Relaxed structures from a DFT study of the As vacancy at the As core of the Frank partial of vacancy type in GaAs (F-43m)

They can include metastable forms and reference structures, such as a clean host or a free molecule. Learned potentials proposed many of the starting structures, and made any amorphous part.

The defect in the dipole's cell (As307Ga308, charge -1), relaxed in r2SCAN:
615
Lattice="21.3215 -21.2769 -1.8854 20.0624 21.2769 1.9412 0 0 16.0337" pbc="T T T"
Ga 26.304 -11.058 0.045
As 26.298 -8.595 0.043
Ga 28.547 -7.63 0.021
Ga 7.862 -6.63 0.041
As 21.71 -5.31 0.049
As 28.514 -5.218 0.029
As 14.839 -4.936 0.049
Ga 24.013 -4.549 0.044
As 7.907 -4.164 0.03
Ga 30.557 -3.891 0.043
Ga 10.272 -3.611 -0.049
Ga 3.345 -2.96 0.027
As 24.104 -2.113 0.036
Ga 29.547 -1.705 0.036
Ga 26.368 -1.23 0.024
As 3.482 -0.48 0.036
As 19.097 -18.342 0.091
Ga 21.486 -17.581 0.094
As 21.585 -15.118 0.076
Ga 23.95 -14.347 0.068
Ga 16.946 -14.097 0.077
As 23.976 -11.881 0.058
As 17.001 -11.631 0.068
Ga 19.35 -10.948 0.066
Ga 12.43 -10.394 0.075
As 19.38 -8.496 0.059
As 12.444 -7.939 0.083
Ga 21.705 -7.757 0.055
As 33.073 -7.482 0.056
Ga 14.811 -7.371 0.052
Ga 35.265 -6.275 0.066
Ga 17.189 -4.325 0.054
As 35.275 -3.743 0.059
Ga 37.631 -2.854 0.06
As 17.243 -1.906 0.067
Ga 19.559 -1.171 0.056
Ga 12.67 -0.641 0.061
As 37.703 -0.356 0.05
Ga 10.957 3.743 0.65
As 12.68 1.676 0.867
Ga 9.632 7.395 1.92
As 9.577 9.907 1.931
Ga 27.492 -14.318 2.044
Ga 29.709 -10.649 2.027
As 29.769 -8.176 2.041
Ga 25.16 -7.777 2.049
As 25.155 -5.323 2.046
Ga 27.415 -4.396 2.033
As 31.889 -4.279 2.049
As 4.495 -3.836 2.032
Ga 6.883 -3.162 2.041
As 27.73 -1.962 2.033
Ga 22.998 -1.251 2.045
As 7.147 -0.661 2.037
As 34.062 -0.305 2.043
Ga 4.79 0.311 2.017
Ga 31.873 0.994 2.031
As 22.992 1.178 2.036
As 16.285 1.321 2.048
Ga 25.301 1.951 2.03
Ga 18.546 2.099 2.039
As 4.919 2.805 1.997
As 32.152 3.479 2.021
Ga 7.317 3.566 2.001
Ga 34.537 4.035 2.024
As 25.302 4.359 2.021
As 18.545 4.53 2.025
Ga 27.647 4.93 2.019
Ga 20.833 5.31 2.018
Ga 14.476 5.427 2.029
As 7.399 6.138 1.957
As 34.65 6.523 2.012
As 27.725 7.364 2.005
As 14.063 7.742 1.968
As 20.849 7.748 1.993
Ga 30.103 7.87 2.007
Ga 23.163 8.484 1.997
Ga 16.34 8.615 1.983
As 30.124 10.328 1.998
As 23.188 10.927 1.984
As 16.307 11.048 1.966
Ga 11.675 11.291 1.952
Ga 25.527 11.609 1.989
Ga 18.613 11.873 1.973
As 25.56 14.055 1.977
As 18.633 14.327 1.962
Ga 20.972 15.106 1.969
As 21.036 17.563 1.959
As 22.666 -18.407 2.105
Ga 17.932 -17.488 2.095
As 25.129 -15.152 2.074
As 18.062 -15.008 2.082
Ga 20.427 -14.278 2.081
As 20.483 -11.813 2.07
As 27.488 -11.807 2.053
As 13.547 -11.329 2.069
Ga 22.824 -11.051 2.063
Ga 15.9 -10.708 2.071
As 22.846 -8.591 2.057
As 15.922 -8.256 2.067
As 8.959 -7.558 2.052
Ga 18.271 -7.619 2.064
Ga 11.308 -6.949 2.057
Ga 31.891 -6.795 2.053
As 18.294 -5.181 2.061
As 11.323 -4.466 2.055
Ga 20.611 -4.454 2.055
Ga 13.73 -4.086 2.062
Ga 34.05 -2.939 2.054
As 20.689 -2.016 2.051
As 13.693 -1.686 2.069
Ga 16.078 -1.068 2.054
Ga 38.943 0.455 2.052
As 12.7 1.666 3.354
Ga 10.963 3.767 3.648
As 10.855 6.631 3.872
As 19.959 20.874 3.948
As 12.448 -7.927 4.038
Ga 28.527 -7.598 4.042
As 28.503 -5.196 4.046
Ga 3.345 -2.956 4.028
As 17.241 -1.896 4.045
Ga 29.545 -1.703 4.02
Ga 19.558 -1.165 4.043
Ga 26.374 -1.238 4.05
As 3.487 -0.475 4.002
Ga 1.151 0.397 3.996
As 30.534 0.498 4.04
Ga 35.354 0.517 4.039
As 26.4 1.145 4.045
Ga 21.867 2.019 4.042
Ga 15.032 2.096 3.955
As 8.555 2.722 3.988
As 35.612 3.05 4.033
Ga 3.737 3.649 3.997
As 28.735 4.119 4.042
As 21.916 4.454 4.031
Ga 31.122 4.483 4.038
Ga 24.222 5.194 4.041
Ga 17.443 5.364 4.03
As 31.211 6.942 4.017
Ga 33.575 7.487 4.02
As 24.274 7.625 4.002
As 17.445 7.794 3.996
Ga 12.777 8.172 3.989
Ga 26.613 8.281 3.988
Ga 19.742 8.592 4.001
As 12.874 10.647 3.958
As 26.643 10.715 3.987
As 19.75 11.039 3.983
Ga 29.016 11.259 3.999
Ga 15.097 11.746 3.973
Ga 22.075 11.8 3.987
As 15.137 14.234 3.958
As 22.116 14.255 3.976
Ga 24.469 14.972 3.983
Ga 17.452 15.122 3.965
As 17.493 17.593 3.954
Ga 19.861 18.397 3.959
As 19.098 -18.341 4.104
Ga 21.486 -17.583 4.109
As 21.584 -15.119 4.089
Ga 23.948 -14.348 4.081
Ga 16.946 -14.102 4.084
As 23.97 -11.882 4.072
As 17.003 -11.635 4.074
Ga 26.292 -11.055 4.057
Ga 19.353 -10.95 4.075
Ga 12.436 -10.382 4.057
As 26.291 -8.591 4.057
As 19.384 -8.498 4.068
Ga 21.71 -7.759 4.063
As 33.072 -7.467 4.06
Ga 14.813 -7.36 4.078
Ga 7.861 -6.624 4.058
Ga 35.267 -6.266 4.069
As 21.715 -5.312 4.059
As 14.837 -4.923 4.081
Ga 24.02 -4.553 4.054
Ga 17.188 -4.316 4.064
As 7.905 -4.153 4.059
Ga 30.555 -3.887 4.051
As 35.274 -3.737 4.058
Ga 37.63 -2.851 4.068
As 24.107 -2.116 4.052
Ga 12.682 -0.655 4.092
As 37.703 -0.353 4.055
Ga 8.261 0.204 4.119
As 19.568 1.267 4.075
As 15.165 4.497 4.091
Ga 10.27 -3.605 4.154
As 10.346 -1.18 4.785
Ga 28.613 1.827 4.799
Ga 9.592 7.413 5.798
As 7.371 6.185 5.936
As 9.572 9.931 5.899
Ga 11.673 11.311 5.944
Ga 29.707 -10.646 6.014
As 29.769 -8.174 6.042
As 4.471 -3.84 6.037
Ga 6.838 -3.137 6.048
Ga 4.664 0.354 6.023
Ga 31.933 0.873 6.041
As 22.946 1.166 6.045
Ga 25.225 1.91 6.039
As 4.952 2.833 5.995
As 32.151 3.415 6.03
As 11.963 3.501 6.028
Ga 7.387 3.642 5.988
Ga 34.524 4.025 6.036
As 25.341 4.341 6.027
Ga 27.67 5.064 6.024
Ga 20.805 5.298 6.033
As 34.649 6.515 6.027
As 14.005 7.517 5.972
As 27.711 7.461 6.012
As 20.861 7.739 6.002
Ga 30.107 7.889 6.015
Ga 16.247 8.516 5.995
Ga 23.172 8.485 6.005
As 30.132 10.343 6.006
As 23.19 10.927 5.993
As 16.278 10.978 5.975
Ga 25.534 11.593 5.998
Ga 18.584 11.843 5.982
As 25.564 14.046 5.989
As 18.622 14.306 5.97
Ga 20.963 15.097 5.975
As 21.035 17.559 5.964
As 22.685 -18.405 6.115
Ga 17.931 -17.487 6.105
As 25.138 -15.149 6.09
As 18.063 -15.006 6.093
Ga 20.428 -14.277 6.093
Ga 27.5 -14.314 6.067
As 20.484 -11.812 6.082
As 27.489 -11.805 6.065
As 13.537 -11.308 6.075
Ga 22.824 -11.05 6.078
Ga 15.899 -10.723 6.078
As 22.848 -8.589 6.07
As 15.924 -8.277 6.07
Ga 25.162 -7.776 6.066
As 8.973 -7.565 6.058
Ga 18.27 -7.623 6.071
Ga 11.357 -7.073 6.067
Ga 31.889 -6.785 6.058
As 25.158 -5.322 6.061
As 18.291 -5.187 6.066
As 11.404 -4.643 6.063
Ga 20.606 -4.46 6.061
Ga 27.419 -4.396 6.061
As 31.886 -4.269 6.06
Ga 13.734 -3.976 6.071
Ga 34.065 -2.952 6.063
As 20.661 -2.024 6.057
As 27.75 -1.963 6.054
As 13.838 -1.524 6.084
Ga 22.975 -1.263 6.052
Ga 16.193 -1.02 6.063
As 6.93 -0.602 6.05
As 34.123 -0.335 6.052
Ga 38.952 0.454 6.062
As 16.048 1.384 6.083
Ga 18.382 2.113 6.054
As 18.502 4.54 6.058
Ga 13.816 5.076 6.061
As 10.367 -1.169 7.315
Ga 28.614 1.828 7.273
Ga 8.32 0.241 7.942
As 10.695 6.883 7.873
As 7.908 -4.157 8.035
Ga 10.27 -3.596 7.963
Ga 3.35 -2.949 8.042
Ga 26.371 -1.233 8.044
Ga 1.156 0.4 8.033
As 30.531 0.498 8.04
As 26.401 1.149 8.033
As 19.561 1.264 8.034
Ga 21.86 2.017 8.046
As 8.591 2.829 8.015
As 35.612 3.048 8.041
Ga 3.768 3.652 8.002
As 28.735 4.125 8.01
Ga 10.79 4.344 8.031
As 21.916 4.452 8.033
Ga 31.123 4.484 8.018
Ga 24.222 5.193 8.012
As 31.21 6.943 8.018
Ga 33.571 7.501 8.024
As 24.272 7.623 8.014
As 17.448 7.78 7.99
Ga 12.816 8.197 7.957
Ga 26.611 8.277 8.033
Ga 19.74 8.584 7.996
As 12.871 10.663 7.95
As 26.64 10.711 8.012
As 19.747 11.032 7.986
Ga 29.011 11.256 8.009
Ga 15.101 11.753 7.97
Ga 22.071 11.796 7.993
As 15.137 14.241 7.962
As 22.111 14.251 7.982
Ga 24.46 14.968 7.986
Ga 17.455 15.126 7.97
As 17.497 17.599 7.96
Ga 19.87 18.403 7.967
As 19.984 20.88 7.957
As 19.102 -18.341 8.11
Ga 21.493 -17.58 8.115
As 21.591 -15.117 8.099
Ga 23.957 -14.345 8.098
Ga 16.947 -14.097 8.095
As 23.977 -11.88 8.084
As 17.003 -11.631 8.086
Ga 26.303 -11.055 8.078
Ga 19.351 -10.947 8.084
Ga 12.43 -10.392 8.09
As 26.299 -8.594 8.072
As 19.382 -8.496 8.076
As 12.444 -7.935 8.097
Ga 21.708 -7.757 8.073
Ga 28.549 -7.629 8.07
As 33.068 -7.46 8.067
Ga 14.811 -7.371 8.063
Ga 7.862 -6.627 8.053
Ga 35.268 -6.267 8.08
As 21.712 -5.31 8.067
As 28.515 -5.217 8.066
As 14.838 -4.936 8.053
Ga 24.016 -4.55 8.063
Ga 17.187 -4.318 8.069
Ga 30.557 -3.891 8.071
As 35.276 -3.737 8.075
Ga 37.632 -2.852 8.077
As 24.105 -2.114 8.055
As 17.239 -1.898 8.082
Ga 29.547 -1.705 8.059
Ga 19.555 -1.168 8.07
Ga 12.691 -0.588 8.067
As 3.493 -0.467 8.051
As 37.703 -0.354 8.068
Ga 35.355 0.515 8.065
As 15.077 4.519 8.082
Ga 17.354 5.351 8.059
Ga 14.948 2.119 8.187
As 12.586 1.749 8.801
Ga 9.493 7.549 9.856
As 9.538 10.014 9.933
Ga 11.683 11.324 9.948
As 4.501 -3.832 10.045
Ga 6.89 -3.157 10.041
As 7.167 -0.648 10.022
Ga 4.808 0.321 10.031
Ga 31.873 0.993 10.048
Ga 25.298 1.951 10.045
As 4.97 2.819 10.021
As 32.152 3.478 10.038
Ga 7.385 3.603 10.015
Ga 34.537 4.035 10.041
As 25.303 4.359 10.033
As 18.518 4.528 10.04
Ga 27.647 4.93 10.034
Ga 20.81 5.306 10.032
As 7.368 6.175 9.975
As 34.651 6.523 10.029
As 27.725 7.364 10.022
As 14.088 7.655 9.954
As 20.847 7.744 10.011
Ga 30.104 7.87 10.024
Ga 23.16 8.482 10.014
Ga 16.328 8.584 9.986
As 30.125 10.327 10.014
As 23.187 10.926 10.001
As 16.304 11.026 9.977
Ga 25.526 11.61 10.005
Ga 18.607 11.866 9.987
As 25.561 14.057 9.992
As 18.634 14.323 9.977
Ga 20.973 15.107 9.984
As 21.041 17.566 9.975
As 22.683 -18.407 10.122
Ga 17.931 -17.489 10.111
As 25.145 -15.155 10.106
As 18.062 -15.009 10.1
Ga 20.427 -14.278 10.101
Ga 27.509 -14.32 10.102
As 20.482 -11.813 10.089
As 27.495 -11.814 10.09
As 13.546 -11.328 10.084
Ga 22.822 -11.05 10.087
Ga 15.899 -10.707 10.087
Ga 29.729 -10.687 10.105
As 22.845 -8.59 10.078
As 15.92 -8.254 10.08
As 29.78 -8.206 10.088
Ga 25.159 -7.776 10.075
As 8.957 -7.56 10.064
Ga 18.27 -7.618 10.078
Ga 11.305 -6.95 10.071
Ga 31.895 -6.806 10.082
As 25.155 -5.323 10.068
As 18.292 -5.18 10.074
As 11.317 -4.467 10.068
Ga 20.608 -4.453 10.07
Ga 27.415 -4.396 10.065
As 31.891 -4.288 10.073
Ga 13.726 -4.099 10.063
Ga 34.05 -2.942 10.073
As 20.686 -2.016 10.065
As 27.729 -1.963 10.06
As 13.698 -1.704 10.055
Ga 22.995 -1.251 10.06
Ga 16.076 -1.066 10.073
As 34.062 -0.307 10.06
Ga 38.945 0.456 10.069
As 22.989 1.177 10.051
As 16.243 1.326 10.074
Ga 18.511 2.099 10.058
Ga 13.97 5.259 10.121
As 11.552 4.754 10.51
As 12.712 1.54 11.326
As 10.854 6.852 11.745
Ga 12.889 8.27 11.938
Ga 3.347 -2.958 12.042
Ga 29.547 -1.707 12.041
As 3.491 -0.477 12.01
Ga 1.156 0.398 12.01
Ga 15.011 2.132 11.999
As 8.545 2.605 12.047
As 35.611 3.049 12.049
Ga 3.764 3.644 12.02
As 21.919 4.452 12.036
Ga 17.411 5.354 12.045
As 31.21 6.942 12.034
Ga 33.574 7.487 12.035
As 24.272 7.624 12.019
As 17.439 7.785 12.007
Ga 26.611 8.28 12.004
Ga 19.734 8.588 12.016
As 12.887 10.706 11.96
As 26.642 10.714 12.003
As 19.747 11.036 11.997
Ga 29.015 11.257 12.014
Ga 15.122 11.767 11.98
Ga 22.073 11.799 12.002
As 15.144 14.247 11.971
As 22.118 14.255 11.991
Ga 24.471 14.973 11.998
Ga 17.46 15.128 11.979
As 17.498 17.598 11.969
Ga 19.866 18.4 11.975
As 19.962 20.877 11.963
As 19.098 -18.343 12.117
Ga 21.486 -17.585 12.121
As 21.586 -15.121 12.106
Ga 23.952 -14.351 12.106
Ga 16.943 -14.101 12.1
As 23.972 -11.884 12.092
As 16.999 -11.634 12.09
Ga 26.295 -11.059 12.089
Ga 19.348 -10.949 12.091
Ga 12.436 -10.384 12.072
As 26.293 -8.595 12.08
As 19.38 -8.497 12.083
As 12.446 -7.929 12.052
Ga 21.705 -7.757 12.08
Ga 28.535 -7.614 12.08
As 33.078 -7.489 12.082
Ga 14.81 -7.36 12.092
Ga 7.857 -6.632 12.07
Ga 35.269 -6.273 12.087
As 21.71 -5.311 12.074
As 28.508 -5.208 12.073
As 14.834 -4.923 12.091
Ga 24.014 -4.55 12.07
Ga 17.186 -4.321 12.078
As 7.897 -4.163 12.068
Ga 30.557 -3.892 12.075
As 35.276 -3.742 12.075
Ga 37.631 -2.852 12.084
As 24.103 -2.114 12.068
As 17.241 -1.902 12.06
Ga 19.556 -1.167 12.058
Ga 26.368 -1.234 12.066
Ga 12.69 -0.75 12.101
As 37.702 -0.354 12.071
As 30.534 0.495 12.057
Ga 35.353 0.515 12.056
As 26.4 1.148 12.059
As 19.561 1.264 12.084
Ga 21.861 2.018 12.054
As 28.735 4.118 12.058
As 15.146 4.521 12.088
Ga 31.122 4.483 12.054
Ga 24.224 5.194 12.051
Ga 10.265 -3.631 12.178
Ga 8.233 0.111 12.152
Ga 11.005 3.128 12.249
As 10.345 -1.213 12.817
Ga 28.614 1.826 12.814
As 9.648 9.776 13.923
Ga 29.762 -10.742 14.039
Ga 4.653 0.332 14.041
As 4.964 2.808 14.023
As 32.15 3.415 14.047
As 25.342 4.343 14.04
As 18.534 4.533 14.044
Ga 13.799 5.098 14.035
Ga 27.671 5.063 14.039
Ga 20.828 5.297 14.043
As 7.405 6.107 13.976
As 34.647 6.515 14.043
Ga 9.695 7.173 14.008
As 13.993 7.544 13.976
As 27.711 7.461 14.028
As 20.857 7.739 14.018
Ga 30.106 7.89 14.031
Ga 16.244 8.521 13.999
Ga 23.169 8.485 14.022
As 30.131 10.343 14.022
As 23.188 10.925 14.008
As 16.28 10.984 13.99
Ga 11.685 11.279 13.976
Ga 25.532 11.589 14.013
Ga 18.587 11.845 13.997
As 25.56 14.041 14.005
As 18.623 14.308 13.986
Ga 20.964 15.097 13.991
As 21.037 17.558 13.979
As 22.673 -18.41 14.126
Ga 17.93 -17.487 14.119
As 25.15 -15.159 14.104
As 18.059 -15.006 14.107
Ga 20.423 -14.278 14.106
Ga 27.528 -14.342 14.106
As 20.48 -11.813 14.096
As 27.507 -11.831 14.077
As 13.535 -11.308 14.092
Ga 22.819 -11.048 14.092
Ga 15.896 -10.72 14.094
As 22.843 -8.588 14.085
As 15.921 -8.274 14.088
As 29.793 -8.242 14.054
Ga 25.156 -7.772 14.079
As 8.97 -7.567 14.075
Ga 18.267 -7.624 14.087
Ga 11.356 -7.085 14.085
Ga 31.893 -6.812 14.08
As 25.153 -5.319 14.075
As 18.288 -5.189 14.082
As 11.405 -4.659 14.085
Ga 20.603 -4.46 14.078
Ga 27.413 -4.388 14.071
As 31.893 -4.289 14.077
Ga 13.737 -3.996 14.095
As 4.458 -3.857 14.054
Ga 6.824 -3.179 14.069
Ga 34.066 -2.96 14.081
As 20.659 -2.024 14.073
As 27.745 -1.957 14.065
As 13.842 -1.548 14.112
Ga 22.972 -1.262 14.068
Ga 16.198 -1.033 14.081
As 6.901 -0.665 14.075
As 34.123 -0.339 14.069
Ga 38.951 0.452 14.077
Ga 31.933 0.872 14.058
As 22.947 1.167 14.056
As 16.055 1.369 14.095
Ga 25.226 1.912 14.052
Ga 18.39 2.106 14.071
Ga 7.417 3.563 14.061
Ga 34.522 4.025 14.052
As 12.05 3.447 14.38
As 10.345 -1.186 15.347
Ga 28.613 1.829 15.288
Ga 8.249 0.184 15.981
Ga 1.149 0.395 16.049
As 26.4 1.152 16.048
As 19.576 1.261 16.046
Ga 3.75 3.641 16.012
As 28.733 4.125 16.027
As 15.165 4.512 16
As 21.927 4.452 16.049
Ga 31.122 4.484 16.035
Ga 24.23 5.193 16.029
Ga 17.447 5.364 16.049
As 10.908 6.601 16.043
As 31.209 6.944 16.035
Ga 33.57 7.501 16.04
As 24.272 7.623 16.03
As 17.44 7.793 16.008
Ga 12.784 8.189 15.966
Ga 26.611 8.277 16.049
Ga 19.738 8.589 16.013
As 12.88 10.656 15.986
As 26.638 10.71 16.029
As 19.746 11.035 16.004
Ga 29.01 11.255 16.026
Ga 15.102 11.756 15.986
Ga 22.07 11.793 16.01
As 15.14 14.243 15.981
As 22.105 14.246 15.999
Ga 24.453 14.955 16.003
Ga 17.457 15.127 15.987
As 17.498 17.599 15.977
Ga 19.871 18.402 15.982
As 19.984 20.879 15.97
As 30.531 0.498 16.056
Ga 35.355 0.514 16.08
Ga 21.873 2.017 16.06
As 8.571 2.69 16.087
As 35.611 3.047 16.056
Ga 14.995 2.116 16.2
